[r2SCAN] TbMnGe [Pnma] (remark: 4f moments left out): magnetization M = 0.0 μB per atom
[r2SCAN+U] AlCrF5 [Immm] (remark: the magnetic order is undecided): magnetization M = 0.6 μB per atom
[r2SCAN] CuS2 [Pa-3, No. 205]: magnetization M = 0.0 μB per atom
[HSE06] AgZnPS4 [Pna21, No. 33]: magnetization M = 0.0 μB per atom
[r2SCAN+rVV10] (S8)3(AsI3) [R3m, No. 160]: magnetization M = 0.0 μB per atom
[r2SCAN] TiAu4 [I4/m]: magnetization M = 0.0 μB per atom
[r2SCAN] PbAl2O(BO3)2 [R32]: magnetization M = 0.0 μB per atom
[r2SCAN] MgAl2SiN4 [I-42m, No. 121]: magnetization M = 0.0 μB per atom
[r2SCAN] LiMn2N3 [Cmc21, No. 36]: magnetization M = 0.0 μB per atom
[r2SCAN+rVV10] MgBeSi2P4 [I-4, No. 82]: magnetization M = 0.0 μB per atom
[r2SCAN] Ba3(PO4)2 [R-3m, No. 166]: magnetization M = 0.0 μB per atom
[r2SCAN] In2SiTe [I-42d, No. 122]: magnetization M = 0.0 μB per atom
[r2SCAN+U] Ca2VO3 [Immm, No. 71]: magnetization M = 0.0 μB per atom
[OFR2] rock-salt TiC [Fm-3m, No. 225]: magnetization M = 0.0 μB per atom
[r2SCAN] AlAsO4 [I41md]: magnetization M = 0.0 μB per atom
[r2SCANh] Li2MnWO6 [R3, No. 146]: magnetization M = 0.0 μB per atom
[r2SCAN] YIn(AsO4)2 [I-4m2, No. 119]: magnetization M = 0.0 μB per atom
[r2SCAN] MnNi2 [I41/amd] (remark: the magnetic order is undecided): magnetization M = 1.6 μB per atom
[r2SCAN] MnAlB [Cmcm]: magnetization M = 0.0 μB per atom
[r2SCAN+U] Mn2Fe3W(PO4)6 [R3]: magnetization M = 0.1 μB per atom
[r2SCAN] YHfN2 [R-3m, No. 166]: magnetization M = 0.0 μB per atom
[r2SCAN] α-ZnAl2S4: magnetization M = 0.0 μB per atom
[r2SCAN+rVV10] K3Fe2Se4 [Pnma, No. 62]: magnetization M = 0.0 μB per atom
[r2SCAN] Dy3CrS6 [Pnnm, No. 58] (remark: 4f moments left out; the magnetic order is undecided): magnetization M = 0.3 μB per atom
[r2SCAN+U] Na3FeO3 [Cc]: magnetization M = 0.0 μB per atom
[r2SCAN+rVV10] MgZnTe2 [Pmn21]: magnetization M = 0.0 μB per atom
[r2SCAN] Sc2OsAu [Fm-3m, No. 225]: magnetization M = 0.0 μB per atom
[r2SCAN] Gd3TcO7 [Cmcm, No. 63] (remark: the magnetic order is undecided): magnetization M = 0.0 μB per atom
[r2SCAN] Li5TaO5 [C2/m, No. 12]: magnetization M = 0.0 μB per atom
[r2SCAN] Zn3MnCr8Se16 [R3m]: magnetization M = 1.0 μB per atom
[r2SCAN] Tl2HfS3 [P21/m, No. 11]: magnetization M = 0.0 μB per atom
[r2SCAN+rVV10] Ag2Zn(CO3)2 [R-3, No. 148]: magnetization M = 0.0 μB per atom